formula	case	method	remark	result
tetragonal (P42/nmc) Hf0.5Zr0.5O2 with Al on 9.38% of the cation sites and V on 9.38% of the cation sites	stress-free, one quasi-random Hf13Zr13Al3V3O64 cell	hybrid DFT (HSE06)	not checked against measurements; the tetragonal cell is distorted, and is tetragonal only on average	calculated band gap (counting any defect levels) 3.78 eV
tetragonal (P42/nmc) phase of ZrO2 doped with Mg on 6.25% of cation sites, with 3.12% of the O sites vacant for charge compensation	clamped to the polar phase's (111) plane at -2% biaxial strain, in its own lowest orientation, one quasi-random Zr30Mg2O62 cell	DFT (PBEsol)	not checked against measurements	calculated band gap (counting any defect levels) 3.97 eV
antipolar orthorhombic (Pbca) HfO2 with uncompensated vacancies on 3.12% of the O sites	clamped to the polar phase's (111) plane at +2% biaxial strain, in its own lowest orientation, Hf32O62 cell	DFT (r2SCAN)	not checked against measurements	calculated band gap (counting any defect levels) 1.54 eV
ZrO2:Sc (Pca2₁, 12.5% cation-site substitution, 3.12% of O sites vacant for charge balance)	(111) film at 0% biaxial strain, one quasi-random Zr28Sc4O62 cell	HSE06 on r2SCAN+rVV10 geometries	not checked against measurements; the polar phase is strongly distorted	calculated band gap (counting any defect levels) 5.19 eV
polar orthorhombic (Pca21) HfO2 with Sc on 6.25% of the cation sites and compensating vacancies on 1.56% of the O sites	(111) film at 0% biaxial strain, one quasi-random Hf30Sc2O63 cell, lowest unconstrained path found for polarization reversal in 32 formula units	HSE06 on r2SCAN+rVV10 geometries	-	calculated band gap (at the transition state) 5.13 eV
zinc blende Al0.75Sc0.25N with Ca on 8.33% of the cation sites and Ti on 8.33% of the cation sites	stress-free, one quasi-random Al28Sc12Ti4Ca4N48 cell	HSE06 on r2SCAN+rVV10 geometries	this method missed its lab check	calculated band gap (counting any defect levels) 2.91 eV
perovskite CaTiO3:In,Ta (1 In_Ti + 1 Ta_Ti per 8 f.u.)	lowest arrangement found, stress-free, space group P1	DD-PBE0 on r2SCAN+rVV10 geometries	not checked against measurements	calculated band gap 3.86 eV
bilayer of GaSe-type Ga2SSe (S-Ga-Ga-Se from the bottom) on GaS in AbbA BccB stacking	sites lettered from the bottom, anions in capitals, strained to a common lattice	optB86b-vdW	not checked against measurements	calculated band gap 1.93 eV
wurtzite-structure GaN containing 12.5 at.% magnesium and 4.17 at.% tungsten relative to total cations	stress-free, one quasi-random Ga40Mg6W2N48 cell	HSE06 on r2SCAN+rVV10 geometries	this method missed its lab check	calculated band gap (counting any defect levels) 2.44 eV
zinc blende ZnO with In on 8.33% of the cation sites and compensating vacancies on 4.17% of the cation sites	stress-free, one quasi-random Zn42In4O48 cell	HSE06 on r2SCAN+rVV10 geometries	this method missed its lab check	calculated band gap (counting any defect levels) 2.20 eV
antipolar Pbca phase of Hf0.5Zr0.5O2 with Tb substituted on 6.25% of the cation sites and 1.56% of the O sites vacant for charge compensation	stress-free, one quasi-random Hf15Zr15Tb2O63 cell	DFT (LDA)	not checked against measurements; 4f levels left out	calculated band gap (counting any defect levels) 3.47 eV
a parallel bilayer of GaSe-type AlSe in AbbA BccB stacking	sites lettered from the bottom, anions in capitals	r2SCAN+rVV10	not checked against measurements	calculated band gap 1.94 eV
wurtzite AlN with Ca on 8.33% of the cation sites and Ti on 8.33% of the cation sites	(0001) film at -1% biaxial strain, one quasi-random Al40Ca4Ti4N48 cell, lowest unconstrained path found for polarization reversal in 48 formula units	HSE06 on r2SCAN+rVV10 geometries	-	calculated band gap (at the transition state) 2.83 eV
perovskite BaZrO3 with 1 Zn for Ba in 8 formula units	stress-free, space group P1	HSE06 on r2SCAN+rVV10 geometries	not checked against measurements	calculated band gap 4.92 eV
Hf0.5Zr0.5O2:Ba (Pca2₁, 3.12% cation-site substitution, 1.56% of O sites vacant for charge balance)	clamped to the polar phase's (001) plane at +1% biaxial strain, in its own lowest orientation, one quasi-random Zr16Hf15BaO63 cell	HSE06 on r2SCAN+rVV10 geometries	not checked against measurements	calculated band gap (counting any defect levels) 5.40 eV
parallel-aligned van der Waals bilayer of MoSi2N4 with an AbBcBbA bottom layer and a BcCaCcB top layer	under a vertical pressure of 2 GPa, sites lettered from the bottom, anions in capitals	HSE06 on r2SCAN+rVV10 geometries	not checked against measurements	calculated band gap 2.16 eV